Calculated properties

1. MoAs (molybdenum monoarsenide) [I41md]: DFT-PBEsol mean density of states in a window of roughly ±0.2 eV centred on EF 0.705 states/eV per atom, mean carrier speed at the Fermi energy 3.414 10⁵ m/s